Within DFT-PBEsol, Sb3GaAlN5 in R3m, rhombohedral is found to have a cell volume per atom of 14.7 A^3/atom.
Within DFT-PBEsol, chalcopyrite GaAlAs2 in I-42d, tetragonal is found to have a formation energy of -0.37 eV atom⁻¹.
MgSnZn2O4 in Pmm2, orthorhombic was studied in r2SCAN+rVV10, where its cell volume per atom equals 13.6 A^3/atom.
silicon(IV) chloride in I-42m, tetragonal was studied in DFT (LDA), where its softest optical mode frequency at q = 0 (negative if unstable) equals 67.43 1/cm.
Within DFT-r2SCAN, Zr8In in I4/mmm is found to have a cell volume per atom of 23.0 A^3/atom.
Within r2SCAN+D3(BJ), W3MoS5Se3 in P3m1 (+1.6% uniaxial strain along [11-20], other dimensions held) is found to have an average distance from each atom to its closest neighbor of 2.435 Å, a minimum first-shell distance around Mo of 2.410 Å and a longest Mo bond length in the first coordination shell of 2.423 Å.
Cs2Na3H5 in C2/m was studied in DFT-HSE06 (remark: without LO-TO splitting), where its highest phonon wavenumber at q = 0 (without LO–TO splitting) equals 826 1/cm.
Within DFT-PBEsol, TiAg2Au in I4/mmm, tetragonal is found to have an incompressibility of 145 GPa.
Within DFT-PBEsol, hafnium dioxide in P4_2/nmc, tetragonal is found to have a lattice thermal conductivity at 300 K, averaged over x, y and z of 4.045 W/(m K), a lattice thermal conductivity perpendicular to the c axis at 300 K of 4.342 W/(m K), a c-axis lattice thermal conductivity at 300 K of 3.451 W/(m K) and an orientation-averaged phonon thermal conductivity at 300 K for isotopically pure material of 4.048 W/(m K). In experiments on HfO2 (monoclinic, P21/c), the thermal conductivity is 1.67 W/(m K) (311 K). In experiments on HfO2 (phase not stated), the thermal conductivity is 1.67 W/(m K) (311 K) and the thermal conductivity is 1.14 W/(m K) (298 to 698 K).
Within optPBE-vdW, Sr3NF3 in Pm-3m is found to have a cell volume per atom of 20.0 A^3/atom.
Fr2ZnF5 in P4/mmm, tetragonal (under uniaxial strain of +2% in the [110] direction) was studied in DFT-r2SCAN (remark: without LO-TO splitting), where its highest phonon wavenumber at q = 0 (without LO–TO splitting) equals 472 1/cm.
Within DFT-PBEsol, TaWO4 in P-42_1m, tetragonal is found to have an intrinsic resistivity at 300 K of 80.5 μΩ·cm.
AuIrS2 in R-3m, rhombohedral was studied in PET-OMat-S (machine-learned potential), where its incompressibility equals 113 GPa.
Within DFT (LDA), Ba3CaSi8 in R32, rhombohedral (remark: doubtful: it includes the strain energy of another functional's geometry) is found to have a formation energy of -0.40 eV atom⁻¹.
Cd2Pb2AsP2Sb in C2 was studied in revTPSS, where its average DOS within approximately ±0.2 eV of the Fermi level equals 0.053 states/eV per atom.
Within BEEF-vdW, stannite copper cadmium tin sulphide (under uniaxial strain of +2.4% in the [001] direction) is found to have a cell volume per atom of 22.5 A^3/atom.